r2SCAN gives ZrPd2O6 [P-31m] (uniaxially strained by -0.5% along [1-100]) an ε(0) of 23. r2SCAN+D3(BJ) predicts that YLuPAsO8 [I-4m2] has an ε(0) of 9. PBEsol predicts that CdZn3Te4 [R3m] (+4.5% uniaxial strain along [11-20]) (remark: doubtful) has an ε(0) of 12. r2SCAN+D3(BJ) predicts that Cs2NaIrCl6 [Fm-3m] (+1.6% uniaxial strain along [110]) has an ε(0) of 6. r2SCAN predicts that Mg2In3GaO8 [R-3m] (-3.6% (11-20) biaxial strain) has an ε(0) of 9. PBEsol predicts that Ga3VO7 [R3m] (under biaxial strain of +2% in the (11-20) plane, other dimensions fixed) has an ε(0) of 11. PBEsol gives BeMgSe2 [C2] an ε(0) of 8. r2SCAN gives Ac2SeSBr2 [P-4m2] (+1% (001) biaxial strain) an ε(0) of 13.